{"compound": "GaHg₂AgS₄", "space_group": "I4̄2m, tetragonal", "system": "Mn_Ga", "method": "r2SCAN with HSE06 band edges", "remark": "further charges may be stable", "transition level above valence band (+2/+1) [eV]": 0.14, "transition level below conduction band (+2/+1) [eV]": 1.05, "transition level above valence band (+1/0) [eV]": 0.49, "transition level below conduction band (+1/0) [eV]": 0.70, "transition level above valence band (0/-1) [eV]": 0.72, "transition level below conduction band (0/-1) [eV]": 0.46}
{"compound": "ordered Mg₀.₅Hg₀.₅O", "space_group": "R3̄m, rhombohedral", "system": "(011̄2) slab, O-terminated, with MgHg beneath, from the bulk band edges", "method": "r2SCAN", "ionization energy [eV]": 6.08}
{"compound": "β-silicon nitride", "system": "Mnᵢ migration, q=+2, unpaired electrons: 5", "method": "HSE06", "migration barrier (along [0 0 1]) [eV]": 0.00}
{"compound": "alpha-Al2O3", "space_group": "R-3c", "system": "F on O's site next to Hf on Al's site", "method": "PBE0", "remark": "some electrons of F_O–Hf_Al(-3) may be the host's own; some electrons of Hf_Al(-2) may be the host's own", "binding energy (positive if they attract) (F_O(-1) + Hf_Al(-2) → F_O–Hf_Al(-3)) [eV]": 2.71}